half-Heusler ScPdBi in F-43m by r²SCAN → highest polar longitudinal optical phonon frequency 205 1/cm
RuNa4H6 in R-3c by r²SCAN → highest polar longitudinal optical phonon frequency 1441 1/cm
BeP2 in P4_12_12 by r²SCAN → highest polar longitudinal optical phonon frequency 628 1/cm
GaNiTa in F-43m by r²SCAN → highest polar longitudinal optical phonon frequency 305 1/cm
FeNaF3 in Cmcm by r2SCAN+U and HSE06 → highest polar longitudinal optical phonon frequency 520 1/cm
LaCO3F in P-62m by r²SCAN → highest polar longitudinal optical phonon frequency 1596 1/cm
Ga2GeSe in I-42d by r²SCAN → highest polar longitudinal optical phonon frequency 302 1/cm
MnAs2F12 in I-42d by r2SCAN+U and HSE06 → highest polar longitudinal optical phonon frequency 778 1/cm
PtCuF6 in P-1 by r2SCAN and HSE06 → highest polar longitudinal optical phonon frequency 650 1/cm
La3SiO2N3 in Fmm2 by r²SCAN → highest polar longitudinal optical phonon frequency 912 1/cm
EuAl2Se4 in Cccm by r2SCAN+rVV10 and HSE06 → highest polar longitudinal optical phonon frequency 413 1/cm
Mg2Si in Fm-3m by r²SCAN → highest polar longitudinal optical phonon frequency 353 1/cm [experiment: zone-centre LO phonon = 350 cm⁻¹ (300 K, free-carrier Drude term subtracted, dispersive Fourier reflection spectroscopy)]
Eu3B2O6 in C2/c by r2SCAN and HSE06 → highest polar longitudinal optical phonon frequency 1334 1/cm
KHSeO3 in P-1 by r²SCAN → highest polar longitudinal optical phonon frequency 3192 1/cm
Nb2Ba2O7 in C2/m by r²SCAN → highest polar longitudinal optical phonon frequency 904 1/cm
SrCrSnP3O12 in R-3 by r2SCAN+U and HSE06 → highest polar longitudinal optical phonon frequency 1247 1/cm
Ba2SrB2S6 in C2/m by r2SCAN and r2SCAN+rVV10 → highest polar longitudinal optical phonon frequency 888 1/cm
KSrAsO4·8H2O in I4_1md by r²SCAN → highest polar longitudinal optical phonon frequency 3547 1/cm
IrCaNaH6 in F-43m by r²SCAN → highest polar longitudinal optical phonon frequency 1822 1/cm
HfS2 in R-3m by r2SCAN and r2SCAN+rVV10 → highest polar longitudinal optical phonon frequency 328 1/cm
MnCa5Se6 in C2/m by r2SCAN+rVV10 and HSE06 → highest polar longitudinal optical phonon frequency 274 1/cm
LaPO4 in P6_222 by r²SCAN → highest polar longitudinal optical phonon frequency 1139 1/cm
alpha-Cu2As2O7 by r2SCAN and HSE06 → highest polar longitudinal optical phonon frequency 981 1/cm
PbPdSiP4O14 in P2_1/m by r²SCAN → highest polar longitudinal optical phonon frequency 1269 1/cm
CuPS3 in P4_2/mnm by r²SCAN → highest polar longitudinal optical phonon frequency 591 1/cm
SbAsTe3 in C2/m by r2SCAN and r2SCAN+rVV10 → highest polar longitudinal optical phonon frequency 191 1/cm
BiCa2Ba2AsO in I4mm by r2SCAN and r2SCAN+rVV10 → highest polar longitudinal optical phonon frequency 344 1/cm
β-NbON by r²SCAN → highest polar longitudinal optical phonon frequency 805 1/cm
Y2Ba3F12 in P4/mbm by r²SCAN → highest polar longitudinal optical phonon frequency 470 1/cm
Sr6CaHfB6O18 in R-3 by r²SCAN → highest polar longitudinal optical phonon frequency 1379 1/cm
CuLaSrTeS2 in Cmcm by r2SCAN and r2SCAN+rVV10 → highest polar longitudinal optical phonon frequency 290 1/cm
Cs2SrP2O7 in C2/c by r²SCAN → highest polar longitudinal optical phonon frequency 1185 1/cm